DFT results

r²SCAN predicts that an In atom (with a share of the trapped electrons; neighbours O at 2.21, 2.23, 2.29, 2.33 and 2.60 Å; nearest metal Ga at 2.60 Å; 1.83 Å from the defect) at an O vacancy holding one H (charge -1; as H on metal; the missing O was bonded to 2 In and 1 Ga; nearest metals Ga at 1.5 Å, In at 1.8 Å, In at 2.3 Å, Zn at 3.1 Å and Zn at 3.2 Å) in melt-quenched amorphous InGaZnO4 (quench rate 3 K/ps) (remark: such values missed their lab check, which had only other elements; a learned potential made the glass; it may ionize in a larger cell; metals trap two of the electrons, and in HSE06 such forms are almost never as stable as charge +1) has an indium-115 quadrupolar coupling C_Q of -259 MHz and an EFG asymmetry parameter η of 0.71.
rev-vdW-DF2//r2SCAN+rVV10 predicts that the reaction O-H* + Ru(chd)(CO)3 → O-Ru(CO)3(chd·H)* (Ru(chd)(CO)3 = tricarbonyl(1,3-cyclohexadiene)ruthenium) at a full inhibitor layer of bis(dimethylamino)dimethylsilane (bound by SiMe2(NMe2)2 + H* → SiC4H12N* + C2H7N; 2.1 per nm²), less one molecule per cell, on OH-terminated amorphous SiO2 (4.1 OH nm⁻²) (lateral cell area: 1.45 nm²) (remark: not checked against measurements; an unconfirmed saddle; one patch of a glass that a learned potential made; the reference layer relaxed to a lower form; the slab has a lower form) has a transition-state energy relative to the separated reactants of 0.83 eV, a surface reaction barrier starting from the adsorbed state of 1.46 eV and an ETS(inhibited) − ETS(uninhibited), each at its best site of 0.87 eV.
r2SCAN+rVV10 gives wurtzite InN, 180° domain wall, (21-30) wall plane (array of kinks spaced 2.5 cells apart on an IDB*, wall moves as the kinks move, +2% equibiaxial strain in the (0001) plane) (remark: one structure has almost no gap) an average length of the bonds formed by In within a ferroelectric domain of 2.176 Å, an average length of the bonds formed by In at the domain boundary of 2.175 Å and a ⟨d(In)⟩, saddle point of wall motion of 2.184 Å.
r2SCAN+rVV10 gives one Sb atom on free-standing monolayer 1H-MoSe2 with a vacancy of one Mo and all its six Se neighbours (remark: this method missed its lab check; the empty opening is metastable) an adsorption energy at the most stable site, relative to the isolated atom (positive = bound) of 6.28 eV, an energy at the most stable site relative to bulk Sb of -3.49 eV and a most favorable site energy, adatom on the perfect sheet as reference of -5.99 eV.
RPBE on r2SCAN geometries gives a Ru dopant on a Si site (Ru_Si) in titanium disilicide (space group Fddd) (Δμi ≤ 0 and vacancy E_f ≥ 0 as the only bounds on the rich limits, no limits from other compounds) (remark: not checked against measurements) a solution energy of Ru under Ti-rich conditions, relative to bulk Ru of 0.45 eV and a solution energy of Ru under Si-rich conditions, relative to bulk Ru of 1.22 eV.
PBE0-D3(BJ)//ωB97X-D3(BJ) predicts that the gas-phase DI channel e⁻ + FeI(CO)4 → 2e⁻ + Fe(CO)4⁺ + I (remark: not checked against measurements; a ground state's spin is unsure) has a thermodynamic energy threshold E_thr at 0 K of 9.50 eV.
r²SCAN gives a Zn atom (neighbours O at 1.89, 1.93, 1.95 and 1.95 Å; nearest metal Zn at 2.73 Å; 4.03 Å from the defect) at interstitial H (charge 0; as H on metal; nearest metals Zn at 1.7 Å, Zn at 2.0 Å, Zn at 2.2 Å, Zn at 2.7 Å and Zn at 2.8 Å) in indium zinc oxide (amorphous, 1 In per 3 Zn) (remark: a learned potential made the glass; the structure isn't a minimum in HSE06; this form is never the stable one in HSE06) a s-projected atomic spin population (PAW sphere) of 0.001 electrons, a p component of the local spin magnetization in the PAW sphere of 0.004 electrons and a l = 2 spin population in the atom's PAW augmentation sphere of 0.007 electrons.
r2SCAN+rVV10 predicts that the reaction MoCl5 → MoCl4* + Cl* at a full inhibitor layer of butylphosphonic acid (bound by BuPO3H2 → PC4H10O3* + ½ H2; 5.6 per nm²) on pristine TiN(100) (lateral cell area: 1.78 nm²) (remark: not checked against measurements; a surface atom is drawn up, over an unknown barrier; from a constrained structure, not a true saddle) has a transition-state energy relative to the separated reactants of 4.22 eV and an ETS(inhibited) − ETS(uninhibited), each at its best site of 9.85 eV.
HSE06 gives In on Si's site next to Sn on Si's site in diamond cubic Si (space group Fd-3m) (charge 0, spin 1/2, about C3v symmetry, nucleus: Si with 4 Si at 2.35 to 2.36 Å, 5.86 Å from the atom with the most spin, mean of 3 alike) (remark: the isotropic part lacks core polarization) a ²⁹Si isotropic hyperfine coupling constant of -6.50 MHz and a ²⁹Si anisotropic HFCC A_aniso (A∥ = A_iso + 2A_aniso) of -2.08 MHz.
HSE06 predicts that interstitial H near the interfaces of the Hf0.5Zr0.5O2/SiO2 stack on Si(001) (1.4 Å into the amorphous Hf0.5Zr0.5O2 from interface 3, the second interface of SiO2 with Hf0.5Zr0.5O2, bonded to 1 O at charge +1, bonded to 1 Hf + 1 Zr at charge -1) (remark: one site in one model) has a total spin magnetization in charge state -1 of 0.00 μB, a nearest-neighbour distance of the H atom (H–Hf), q = -1 of 1.961 Å and a q_IAO(H), charge state -1 of -0.30 e.
r2SCAN+rVV10 predicts that Hf0.5Zr0.5O2:La,Si (P21/c monoclinic), La on 6.25% and Si on 3.12% of cation sites, compensating vacancies on 1.56% of O sites (cell and ions relaxed to zero stress, single Zr15Hf14La2SiO63 SQS cell) (remark: not checked against measurements) has an energy difference from the polar Pca2_1 phase, E − E(Pca2_1) of -15.9 meV per formula unit.
r2SCAN+rVV10 predicts that one Ti atom on a free-standing h-BN monolayer with a four-atom vacancy (one B atom plus its three nearest neighbors removed) (remark: this method missed its lab check; the top is a crossing of two electronic states) has an energy at the top of the pass-through barrier, relative to the atom far from the sheet of -2.70 eV, a saddle-point energy for Ti permeation through the sheet, relative to bulk Ti of 2.18 eV and an ETS for penetration vs. adatom on the pristine sheet of -1.86 eV.
transition-state theory on rev-vdW-DF2//r2SCAN+rVV10 predicts that the reaction [C3H9OSi]* + Hf(NMe2)4 → NMe2* + [C3H9OSi]Hf(NMe2)3* (Hf(NMe2)4 = tetrakis(dimethylamido)hafnium) at a full inhibitor layer of methoxytrimethylsilane (bound by SiMe3(OMe) → SiC4H11O* + ½ H2; 2.5 per nm²) on Ru(0001) (clean surface) (lateral cell area 1.57 nm², under 10 Pa of gas) (remark: not checked against measurements; from a constrained structure, not a true saddle; the product can fall back, so it assumes a further step that takes 1 s; with estimated vibrations) has a log10(net TOF / s⁻¹) at 150 °C, without competing reactions of -24.3, a log10(net TOF / s⁻¹) at 250 °C, without competing reactions of -23.5 and a log10(net TOF / s⁻¹) at 350 °C, without competing reactions of -22.9.
transition-state theory on PBEsol with r2SCAN+rVV10's prefactor gives Ir/Ir(111), single adatom at an A-type step with alternating Ir and Si edge atoms (remark: the same calculation in r2SCAN+rVV10 missed its lab check on barriers; the added element's arrangement is assumed; the prefactor is assumed, and may be tenfold off; only a scale, as the barrier is under 3 kT) a kex,down per path (T = 25 °C) of 7e+11 s⁻¹, a kex,down per path (T = 100 °C) of 9.4e+11 s⁻¹, a kex,down per path (T = 250 °C) of 1.3e+12 s⁻¹ and a kex,down per path (T = 400 °C) of 1.6e+12 s⁻¹.
RPBE//rev-vdW-DF2 gives the reaction MoO2Cl2* + SiCl3* → MoO2Cl* + SiCl4* on Si-terminated hexagonal MoSi2(10-11) (remark: this method puts whole depositions too far uphill) a ΔrE for separately adsorbed species of -0.16 eV.
r²SCAN gives B on Zn's site in zinc-blende ZnSe (space group F-43m) (charge +1) a B–Se distance to the 4 nearest Se neighbors of 2.13 Å and a force constant k of the B–Se stretch (4 nearest Se atoms) of 3.7 eV/Å².
r²SCAN predicts that a Hf vacancy (V_Hf) in polar orthorhombic hafnium dioxide (space group Pca2_1) (M_tot = 0 μ_B at q = -2, M_tot = 1 μ_B at q = -3, metastable state at q = -2) (remark: a lower electronic state was found; one charge is never the lowest (negative U); such barriers missed their lab check, and real ones can be far lower) has a classical activation energy for hole capture at charge -3, from the CC diagram of 0.14 eV.
rev-vdW-DF2 gives SiH3(NMe2) adsorbed on bare CoSi2(111), ending in a Si-Co-Si trilayer (intact molecule, surface coverage 0.91 nm^-2) (remark: at best metastable, as a reacted form is lower in r2SCAN+rVV10) a shortest bond length between an N atom of the adsorbate and an Si atom of the surface of 2.05 Å.
r2SCAN+rVV10 gives the etch step (*Ge)3GeH + H2(g) → (*Ge)2GeH2 + *GeH (H2 breaking the Ge-Ge back bond) on H-covered Ge(111) with one adatom bound to each topmost Ge (periodic slab with a lateral area of 1.25 nm²) (remark: not checked against measurements) a binding energy of the reactant to the surface (negative if bound) of -0.02 eV and an E(product) − E(separated reactants) of 1.07 eV.
transition-state theory on HSE06-D3(BJ) on r2SCAN+rVV10 geometries predicts that one Kr atom on free-standing monolayer h-BN with a triangular nine-atom hole (six B and three N) whose 9 rim atoms each carry one H (remark: not checked against measurements; rough, by a factor of ten or more; no tunnelling) has a decadic logarithm of the sheet penetration rate (s⁻¹ per opening, from free gas at 1 bar, 25 °C) of 2.9 and a decadic logarithm of the sheet penetration rate (s⁻¹ per opening, from free gas at 1 bar, 400 °C) of 4.9.
HSE06 gives a Si dangling bond back-bonded to three Si atoms near the interface of a Si(001)/SiO2/Al-doped HfO2 stack (distance from interface 4 0.7 Å, within Si, underside (001) face adjoining SiO2) (remark: one site in one model; this method failed its lab check) an effective correlation energy U_eff at charge state 0 of 0.89 eV.
ωB97M-V/SMD//B3LYP-D4 predicts that the aqueous cleavage of the Si-O bond of Si(OSi(OH)3)2(OH)-OSi(OH)3 (a cluster model of SiO2) by OH⁻ (3 extra explicit H2O, [etchant] = 1 M, associative pathway) (remark: this method missed its lab check; the change with temperature is unreliable) has a ΔG‡ at 80 °C (maximum rise in G from the reactants or any prior minimum) of 63.8 kJ mol⁻¹ and a log₁₀(k_TST/s⁻¹) per bond (80 °C, [etchant] = 1 M) of 3.4.
ωB97M-V/SMD//B3LYP-D4 gives the reaction of HF with Si(OH)3–GeH3 (model compound for SiGe) that cleaves the Si–Ge linkage in aqueous solution (3 extra explicit H2O, [etchant] = 1 M, associative pathway) (remark: this method missed its lab check; ωB97M-V's barriers for Ge and SiGe are far above those from measured etch rates) a gas-phase ΔEel part of the activation Gibbs energy at 25 °C of 39.8 kJ mol⁻¹, a continuum solvation contribution to the Gibbs energy of activation at 25 °C of -40.2 kJ mol⁻¹, a zero-point correction to the Gibbs free energy barrier at 25 °C of 4.8 kJ mol⁻¹, a ΔH‡_thermal (25 °C, excl. ZPE) of -0.8 kJ mol⁻¹ and a −TΔS contribution to ΔG‡ at 25 °C of 50.0 kJ mol⁻¹.
ωB97M-V//ωB97X-D3(BJ) gives the gas-phase reaction LaO⁻ → La⁻ + O (remark: not checked against measurements; an atom's spin-orbit lowering may be too small; the ion may have a lower form) a ΔE of dissociation at 0 K of 8.47 eV.
r2SCAN+rVV10 gives CO adsorbed on bare NiAl(110) (coverage 1.08 per nm², intact) an E_def(surface) of 0.22 eV, a distortion energy of the adsorbate, E_dist,ads of 0.02 eV, an adsorbate-slab interaction energy, excluding deformation energies of -1.68 eV, an E_ads,nl (nonlocal dispersion part of the adsorption energy) of -0.13 eV, a ΔZPE of adsorption of 0.07 eV and a maximum harmonic frequency of the adsorbate of 2052 cm^-1.
r2SCAN+rVV10 gives a CuInP2S6 monolayer (CuInP2S6-type) (uniform polarization reversal at fixed lattice, at the transition state) (remark: not checked against measurements) a shortest In–S bond length for 6-coordinate In of 2.61 Å, a maximum In-S distance for In with 6 neighbors of 2.73 Å, a shortest Cu–S bond length for 6-coordinate Cu of 2.35 Å and a maximum Cu-S distance for Cu with 6 neighbors of 3.11 Å.
GGA-PBEsol predicts that the band of the bend of NH bonded to two Si (the highest in wavenumber of 3 such; one mode per cell) at the reacting site after the step Mo(CO)6 → Mo(CO)5* + CO on β-Si3N4(0001) with 6.0 NH2 and 6.0 NH per nm² (1.5 nm² cell) (remark: not checked against measurements; the product may have lower forms) has an infrared intensity per cell for polarization perpendicular to the surface of 11 km/mol.
rev-vdW-DF2 predicts that an ordered monolayer of the thiol C18H38S (R-SH → RS* + ½ H2, R = octadecyl) on adsorbate-free Mo(110) surface (coverage 4.09 molecules nm⁻², 2 per surface cell) (remark: this kind of calculation missed its lab check; such changes were mostly too negative) has a work function change upon coating of -1.96 eV.
r²SCAN gives B on Si's site next to interstitial C in 4H-SiC (space group P63mc) (4H polytype, charge +1, on the Si site with 4 C at 1.88 to 1.89 Å, atom: B with 3 C at 1.46 to 1.57 Å, part of the defect) a net Bader charge on B in the ground state of 1.87 e.
r²SCAN gives a Ga atom (neighbours O at 1.86, 1.86, 1.97 and 2.01 Å; nearest metal Ga at 2.66 Å; 1.8 Å from the defect) at an O vacancy holding one H (charge 0; as H on metal; the missing O was bonded to 3 Ga; nearest metals Ga at 1.2 Å, Ga at 1.8 Å, Ga at 2.5 Å, Ga at 3.1 Å and Ga at 3.2 Å) in amorphous Ga2O3 (a-Ga2O3) (remark: not checked against measurements; a learned potential made the glass; this method's Ga and In couplings were 30 to 70% too small in two measured radicals; the isotropic part lacks core polarization; this form is never the stable one in HSE06) a Fermi contact term of the ⁶⁹Ga nucleus of 398 MHz, a smallest-magnitude principal component of the ⁶⁹Ga HFC tensor of 366 MHz, a ⁶⁹Ga hyperfine principal value (intermediate in magnitude) of 373 MHz and a ⁶⁹Ga hyperfine tensor eigenvalue of greatest magnitude of 455 MHz.
LDA gives NaCl-type MgO with 2 Be substituted for Mg per 16 formula units (one quasi-random cell, (111) film clamped to the lattice of TiN, space group P1, pseudocubic axes a ≤ b ≤ c, single domain at 0 K and fixed strain) (remark: the same calculation in r2SCAN+rVV10 missed its lab check; r2SCAN+rVV10 misses the rise in permittivity seen in real (Be,Mg)O films) a smallest principal value of the zero-frequency dielectric tensor of 9.40, a principal static dielectric constant ε2 (ε1 ≤ ε2 ≤ ε3) of 10.1 and a maximum static dielectric eigenvalue ε_max of 10.5.
r2SCAN+rVV10 gives the reaction Si-Si + HF → Si-F + H-Si of one molecule with one Si-Si bond in amorphous SiOₓ with x = 1.75 (modelled as Si40O70) (at one 2.35 Å bond picked for a low product, with the attacked Si bonded to 3 O and 1 Si, and the leaving Si to 3 O and 1 Si at angles of 106°, 111° and 113° to the bond, before the molecule comes) (remark: the glass is a bond-switching model) a QTAIM charge of the attacked Si center of 2.36 e and a Bader charge q(Si) of the leaving atom of 2.55 e.